r2SCAN meta-GGA gives C3Ge3Si2 [Pmm2, #25] a density of states within about 0.2 eV of the Fermi level of 0.106 states/eV per atom.
HSE06 hybrid DFT predicts that AlSn3Cu2 [Fmm2, #42] (uniaxial strain ∥ [010]: -3.6%) has a theoretical band gap of 0.00 eV.